Calculated properties

Q: What does r²SCAN give for Lu1 Sc1 Se4 Tl2 [P2/m, #10]?
A: The density is 7.221 g/cm³, the mean distance to the nearest neighbour is 2.896 Å, the lattice constant a is 6.973 Å, the lattice constant b is 4.026 Å, the lattice constant c is 8.078 Å and the β of the conventional cell is 106.7 °.

Task: estimate the MS1 result for Hg2 In2 Mg1 Sr1 [P-3m1, #164].
Answer: energy of formation -0.42 eV per atom

Q: What does HSE give for K3 Se1 Ta1 Te3 [R3m, #160] (+1% uniaxial strain along [0001])?
A: The volume is 38.9 Å³ per atom.

Task: estimate the BLYP result for Bi2 Ga1 I1 S4 [C2/m, #12].
Answer: mean electron mass 0.39 electron masses